DFT results

RuNi [R-3m], +2% biaxial strain in the (0001) plane, other dimensions held; GGA-PBE; nearest-neighbor distance averaged over all atoms 2.608 Å; smallest first-neighbour distance of ruthenium 2.608 Å; first-shell Ru bond distance (max.) 2.672 Å